First-principles data

At the GGA-PBEsol level, Ca2PdAu3Al2 (P3m1, no. 156) shows a density of states within about 0.2 eV of the Fermi level of 0.488 states/eV per atom, a shear modulus (Hill average) of 32.05 GPa, a Young's modulus (Hill average) of 83.62 GPa, an elastic constant C11 of 141.3 GPa, an elastic constant C12 of 81.94 GPa and an elastic constant C13 of 44.82 GPa.
At the rVV10 level, CS14 (R-3m, no. 166) ((0001) biaxial strain, ε = -1.5%) shows a theoretical smallest direct gap of 2.256 eV.
According to r²SCAN, MnPtFe6 (P-6m2) has a density of states within about 0.2 eV of the Fermi level of 0.824 states/eV per atom, a spin polarisation near the Fermi level of -64.93 % and a largest spin moment on one atom of 3.720 μB.
At the GGA-PBEsol level, CsHTe (P21/m, no. 11) (P = 1 GPa) shows a volume of 30.7 Å³/atom.
According to r²SCAN, Sc4PdNi3 (R-3m, no. 166) has a lattice constant a of 4.513 Å, a lattice constant c of 22.11 Å, a density of 5.906 g/cm³, a mean distance to the nearest neighbour of 2.710 Å, a shortest distance from Ni to its first shell of neighbours of 2.696 Å and a longest distance from Ni to its first shell of neighbours of 3.192 Å.
At the GGA-PBEsol level, MgLa2Co2 (Cmmm, no. 65) ([001] axis strained uniaxially by +2.4%) shows a theoretical band gap of 0.00 eV.
According to GGA-PBEsol, Sr2ZrTiN4 (P4mm, no. 99) has a volume of 15.4 Å³/atom.
At the r²SCAN level, In2Al5P3Bi4 (R3m, no. 160) shows a volume of 28.3 Å³/atom.
According to r²SCAN, Y4Ti3O12 (R-3) (on the lattice of La4Ti3O12) has a theoretical band gap of 2.98 eV.
At the PET-OMat-S (machine-learned potential) level, FeCoNi2 (I4/mmm, no. 139) ((001) biaxial strain, ε = -1.2%) shows a volume of 10.9 Å³/atom.
At the GGA-PBEsol level, MnCo2Bi3S6 (C2/m, no. 12) shows a lattice constant a of 5.850 Å, a lattice constant b of 10.14 Å, a lattice constant c of 8.155 Å, a density of 7.020 g/cm³, a mean distance to the nearest neighbour of 2.390 Å and a β of the conventional cell of 104.1 °.
According to SevenNet-0 (machine-learned potential), strontium hexafluorogermanate (SrGeF6) (Fm-3m, no. 225) has a formation energy of -3.03 eV/atom.
According to rSCAN, InPS3Se (P1, no. 1) (remark: doubtful) has an electron effective mass of 0.38 m_e.
At the SOGGA level, Ag5Si (Amm2) (+3% uniaxial strain along [100]) shows a density of states within about 0.2 eV of the Fermi level of 0.309 states/eV per atom.
According to r²SCAN, Mo2Co3Al (Cmmm, no. 65) (P = 2 GPa) has a theoretical band gap of 0.00 eV.
At the AM05 level, B2 TiIr (P = 4 GPa) shows a density of states within about 0.2 eV of the Fermi level of 1.678 states/eV per atom.